Calculated properties

At the level of a mean-field microkinetic model on r2SCAN+rVV10//rev-vdW-DF2 (worse than guessing on published processes), the thermal ALD cycle MoO2Cl2 → purge → SiH4 → purge → H2 → purge for Mo5Si3 on the Si-terminated (110) surface of Mo5Si3 (doses: 10 Pa for 2 s then 100 Pa for 10 s then 100 Pa for 10 s, with 5 s purges) (remark: this model missed its lab check; some by-products' volatility is assumed; saturation is unsure, as dense layers rebuild the surface; no growth of Mo5Si3, with solid SiO2 favoured; that may be false, as this functional puts deposition too far uphill) shows a net Mo growth per cycle (400 °C) of 0.00 atoms/nm² and a net Si growth per cycle (400 °C) of 0.00 atoms/nm².
According to B3LYP-D4/C-PCM with no outer waters, the neutral complex [Hf(C6H5O3)(OH)3(H2O)] in water (distorted octahedral, singlet, ligand bound by 1 carbonyl O and 1 phenolic O; ligand, in any protonation state: maltolate) has a bond length from Hf to the ligand's phenolic O of 2.141 Å, a bond length from Hf to the ligand's carbonyl O of 2.257 Å, a shortest bond length from Hf to hydroxide of 2.013 Å, a longest bond length from Hf to hydroxide of 2.026 Å and a bond length from Hf to water of 2.358 Å.